Calculated properties

Task: estimate the LAK on r2SCAN geometries result for Ge-doped cubic BN (F-43m) with 3.12% of the N sites substituted (2.7×10²¹ cm⁻³) (periodic impurity array (q = 0), undoped r2SCAN latt. params., site sym. 3m, w/o SOC) (remark: not checked against measurements; another form is close in energy, and other methods may prefer it; one dopant per cell can't show mixed charge states).
Answer: number of mobile carriers per dopant in the bands of the host 0.00

Task: estimate the LAK on r2SCAN geometries result for a Ga atom (bonded to 5 O; 3.47 Å from the defect) at an O vacancy with one H 2.0 Å away (charge -1; as H on metal; the missing O was bonded to 3 Ga; the metals nearest to the vacant site are Ga at 1.2 Å, Ga at 1.5 Å, Ga at 2.9 Å, Ga at 3.3 Å and Ga at 3.5 Å) in amorphous Ga-Zn-O with Ga:Zn = 5:1 (remark: such values missed their lab check; a learned potential made the glass; metals trap two of the electrons; includes a lasting rearrangement of the glass).
Answer: ⁷¹Ga quadrupole coupling C_Q (eQV_zz/h) 11.9 MHz

Task: estimate the RPBE//r2SCAN+rVV10 result for the etch step (*N)2SiF2 + HF(g) + NH3(g) → (*N)SiF3 + *NH + NH3(g) (HF breaking the Si-N back bond, with NH3 as the proton's relay; once the site has reacted with 1 HF; the site also has a dative bond to *NH2) on β-Si3N4(0001) with 6.0 × 10^14 cm⁻² NH2 and 6.0 × 10^14 cm⁻² NH (in-plane supercell area: 1.50 nm2) (remark: r2SCAN+rVV10 missed its lab check on barriers).
Answer: reaction barrier with respect to the adsorbed reactant 2.02 eV, transition-state energy vs. reactants at infinite separation 1.22 eV and barrier for the reverse step, starting from the adsorbed products 0.93 eV

Task: estimate the ωB97X-D3(BJ) result for the reactant complex of the gas-phase reaction Hf(CH3)2Cp2 + HOSiH2OSiH2OH → Hf(OSiH2OSiH2OH)(CH3)Cp2 + CH4 (singlet; path: direct proton transfer from the second OH; second reactant: a molecular model of a pair of neighbouring silanols; surface modeled: silica).
Answer: d(Hf–O) for the bond formed by the reaction 3.98 Å, Hf–O Mayer BO (bond made in the reaction) 0.03, d(H–C) for the bond formed by the reaction 2.51 Å, H–C Mayer BO (bond made in the reaction) 0.05, d(H–O) for the bond formed by the reaction 4.27 Å and H–O Mayer BO (bond made in the reaction) 0.00

Task: estimate the RPBE on r2SCAN geometries result for N-site Be (Be_{N}) in V2N in P-31m, no. 162 (lowest of the nonequivalent sites, elemental-reference or zero-vacancy-energy bounds for the rich limits, equilibrium with other compounds disregarded) (remark: not checked against measurements).
Answer: Be impurity formation energy in the V-rich limit, referenced to bulk Be 1.42 eV and Be impurity formation energy in the N-rich limit, referenced to bulk Be 3.96 eV

Q: What does harmonic transition-state theory on rev-vdW-DF2 give for the surface reaction Ir(acac)(CO)2* -> Ir(CO)2* + acac* on the (211) surface of Ir precovered with 7.7 NH per nm² (1.82 nm² cell, acac: acetylacetonate) (remark: this method missed its lab check on clean surfaces' barriers; it may split as it lands; may be too fast, as any rise to the separated fragments isn't counted)?
A: The lg(k_fwd/s⁻¹) at 200 °C is 9.5, the lg(k_fwd/s⁻¹) at 300 °C is 10.1 and the lg(k_fwd/s⁻¹) at 400 °C is 10.6.

Q: What does LAK on r2SCAN geometries give for an O atom (bonded to 4 In; 3.98 Å from the defect) at an O vacancy (charge 0; the missing O was bonded to 1 In and 3 Zn; nearest metals In at 1.9 Å, Zn at 2.0 Å, Zn at 2.3 Å, Zn at 2.4 Å and In at 2.9 Å) in amorphous In-Zn oxide (In:Zn = 1:1) (remark: such values missed their lab check; a learned potential made the glass; it may ionize in a larger cell)?
A: The ¹⁷O quadrupolar coupling constant C_Q is 2.29 MHz.

Q: What does PBE0-D3(BJ)/SMD//B3LYP-D4 give for the oxidation of the Si–Ge bond in SiGe (modeled by the cluster SiH(OH)2-GeH3) by H2O2 combined with HCl in aqueous solution (1 mol dm⁻³ preassociated etchant, 3 further water molecules treated explicitly, oxidation in more than one elementary step) (remark: this method missed its lab check)?
A: The relative Gibbs energy of the pre-reactive complex (25 °C, separated reactants as zero) is 13.1 kJ/mol, the G_rel of the Si–O bond-forming, H-transfer transition state TS1 (25 °C, zero at separated reactants) is 48.2 kJ/mol, the ΔG for forming the first intermediate, an adduct, from the separate reactants at 25 °C is 49.3 kJ/mol, the ΔG(separated reactants → TS2) at 25 °C (H transfer) is 49.8 kJ/mol, the ΔG of the second intermediate vs. separated reactants (adduct, 25 °C) is 49.0 kJ/mol and the TS3 Gibbs energy relative to the separated reactants at 25 °C (Ge-O formation, Si-Ge rupture, O-O rupture, H transfer) is 71.7 kJ/mol.